Crystal; Space group; Theory; Remark; Enthalpy of mixing ΔH_mix from the P21/c end members SiSTe and SnSTe [meV/atom]
ordered Sn0.25Si0.75STe; P1, triclinic; DFT (LDA); doubtful: it includes the strain energy of another functional's geometry; 1.060
ordered Sn0.5Si0.5STe; P21, monoclinic; DFT (LDA); doubtful: it includes the strain energy of another functional's geometry; 1.330